## ZrF4 (β polymorph), (100) surface, reaction Zr* + 4 F* + 2 CH3CN(g) → Zr vacancy + ZrF4(CH3CN)2(g) at a top Zr atom (originally bonded to 6 F), surface area of 1.54 nm² per cell
r²SCAN+rVV10 results
remark: not checked against measurements
net reaction energy per atom removed: 2.14 eV

## CdF2(111), reaction Cd* + 2 F* + HI(g) → Cd vacancy + CdFI(g) + HF(g) at a top Cd atom (originally bonded to 7 F), 1.50 nm² cell
RPBE//r²SCAN+rVV10 results
remark: r2SCAN+rVV10 missed its lab check on which materials etch
net reaction energy per atom removed: 1.22 eV

## fluorinated m-HfO2(-111) with 18.3 F/nm², reaction Hf* + 4 F* + 2 Ga(NMe2)3(g) → Hf vacancy + HfF2(NMe2)2(g) + 2 GaF(NMe2)2(g) at a top Hf atom (originally bonded to 6 F; already out on the surface, 6.3 Å from its lattice site), for a reconstructed variant of the surface, lateral cell area 1.31 nm²
HSE06-D3(BJ)//r²SCAN+rVV10 results
remark: r2SCAN+rVV10 missed its lab check on which materials etch; the surface has many rebuilt forms, and lower ones may exist; the surface is metastable, as it has a lower form
net reaction energy per atom removed: 3.23 eV

## bulk LiF (space group Fm-3m), etch reaction LiF(s) + NH3(g) → Li(NH2)(g) + HF(g)
r²SCAN+rVV10 results
net reaction energy per atom removed: 4.67 eV

## GaF3(01-12) with one added GaF3 unit, reaction Ga* + 3 F* + HNMe2(g) → GaF2(NMe2)(g) + HF(g) at the added Ga atom (originally bonded to 6 F), 2.01 nm² cell
ωB97M-V//r²SCAN+rVV10 results
remark: r2SCAN+rVV10 missed its lab check on which materials etch
net reaction energy per atom removed: 3.01 eV

## α-AlF3, (11-20) surface, reaction Al* + 3 F* + HI(g) → Al vacancy + AlF2I(g) + HF(g) at a top Al atom (originally bonded to 5 F), surface area of 1.39 nm² per cell
rev-vdW-DF2//r²SCAN+rVV10 results
remark: r2SCAN+rVV10 missed its lab check on which materials etch
net reaction energy per atom removed: 3.87 eV